We ran DFT-r2SCAN on triclinic RhInGa₃ (space group P1, #1) and found that its minimum Rh–Ga interatomic distance is 2.39 Å, its smallest gallium–gallium separation d_min is 2.57 Å and its minimum Rh–In interatomic distance is 2.75 Å. We ran DFT-r2SCAN on CsGaSn2F8 (space group P-1) and found that its number of electrons in occupied 5p states per Cs atom is 5.9, its VBM-referenced center of mass of the occupied Cs 5p partial DOS is -6.63 eV, its number of electrons in occupied 4s states per Ga atom is 0.4, its VBM-referenced center of mass of the occupied Ga 4s partial DOS is -7.63 eV, its number of electrons in occupied 4p states per Ga atom is 0.6 and its VBM-referenced center of mass of the occupied Ga 4p partial DOS is -5.44 eV.